Calculated properties

Within PBEsol, Sr2Ca2Mg2As3P (Cm) is found to have an energy of formation of -1.1 eV per atom.

Hf3VN4 (Pmm2, no. 25) was studied in PBEsol, where its energy of formation equals -1.6 eV per atom.